First-principles data

## Zr4S2Se5Te in P3m1, As substituting for S (site 1 of 2), 1 in 6
HSE06+D3(BJ) results
density of states within about 0.4 eV of the Fermi energy: 0.142 states/eV per atom

## NiCu4 in I4/mmm, neutral Cu vacancy (next to 8 Cu and 4 Ni), 25-atom cell, Ni-rich
DFT (LDA) results
remark: doubtful: it includes the strain energy of another functional's geometry
ΔE_f: 1.73 eV

## trigonal Ir-Pd compound Ir₅Pd(101̄0) surface in P3̄m1, 7.0 Å thick layer
DFT-r2SCAN results
remark: doubtful
density of states within about 0.2 eV of the Fermi energy: 1.143 states/eV per atom

## SrMnF6 in R-3m
DFT (LDA) results
maximum site-projected spin moment: 2.652 Bohr magnetons
magnetocrystalline anisotropy per atom (positive favours an easy axis over an easy plane): -0.012 meV/atom
volumetric magnetocrystalline anisotropy K_mc (positive for easy axis, negative for easy plane): -0.151 MJ/m³
orbital contribution to the magnetic moment of the most magnetic element: -0.013 Bohr magnetons

## hexagonal FrYO₂ (francium yttrium oxide) in P6₃/mmc, N_O, 1/16 substitution
DFT-PBEsol results
energy of substitution: 5.51 eV

## tetragonal Ba₂MgPd₄Sb₃ (barium magnesium palladium antimonide) in P4̄m2, neutral Sb_Pd (site 1 of 3), 40-atom simulation cell, with respect to the elemental phases
PET-MAD-S 1.6 (machine-learned potential) results
ΔE_f: 1.60 eV

## hexagonal Mg₃Y₃CuSi₂ (magnesium yttrium copper silicide) in P6̄2m, neutral Cu_Y, supercell size: 27 atoms
DFT-r2SCAN results
density of states within about 0.4 eV of the Fermi energy: 0.315 states/eV per atom

## orthorhombic Pd-Sn compound Pd₅Sn in Cmmm, neutral Va_Pd (site 3 of 3), supercell size: 36 atoms
rev-vdW-DF2 results
density of states within about 0.4 eV of the Fermi energy: 0.746 states/eV per atom

## orthorhombic CaBi₂O₄ (calcium bismuth oxide) in Fdd2, (110) surface, 8.2 Å thick layer
BEEF-vdW results
electron affinity (EA): 2.25 eV

## monoclinic S₂SeSiY₄ in P2/m, Hf_Y (next to 3 S, 1 Se and 2 Si), 1/16 substitution
PET-OMAD-S (machine-learned potential) results
energy of substitution: 1.32 eV

## monoclinic Cu₂HfS₃ (copper hafnium sulfide) in P2₁/m, (010) surface, 9.1 Å thick layer
optB88-vdW results
electron affinity (EA): 4.92 eV

## tetragonal Hf-Ni-Al compound Hf₂Ni₉Al in P4/mmm, neutral Va_Ni (site 4 of 4), supercell size: 48 atoms
DFT-r2SCAN results
density of states within about 0.4 eV of the Fermi energy: 0.646 states/eV per atom

## orthorhombic Sr-Tl compound Sr₅Tl₃ in Fmmm, neutral Va_Sr (site 1 of 3), 32-atom host supercell, Tl-rich regime
DFT-HSE06 results
remark: doubtful: it includes the strain energy of another functional's geometry
ΔE_f: 0.73 eV

## tetragonal Pt₅SnSb (platinum tin antimonide) in P4/mmm, Bi_Sb, 1/4 substitution
r²SCAN-L results
remark: doubtful: it includes the strain energy of another functional's geometry
energy of substitution: 0.93 eV

## HfZrSe4I4 in P1
HSE06+D3 results
calculated band gap: 1.98 eV

## Sc2Ru12P7 in P-6
DFT-HSE06 results
density of states within about 0.4 eV of the Fermi energy: 0.336 states/eV per atom